Computed values

adsorbate-free Cu (111) facet, surface Cu atom (bonded to 9 Cu, and to Cl of the adsorbate; level with the adsorbate-free surface's top heavy atom; one of 8 alike) beside the adsorbed product of the step MoCl4* → MoCl3* + Cl* (earlier: MoCl5 dissociates at its bond to Cl), coverage 1.14 per nm² by RPBE ΔSCF on r2SCAN+rVV10 geometries (remark: its lab check passed, but had no case like this; the product may have lower forms) => Cu 2p3/2 BE (vs. E_F, one-point calibration to experiment) 932.61 eV, Cu 2p3/2 core-level shift with respect to the substrate line -0.20 eV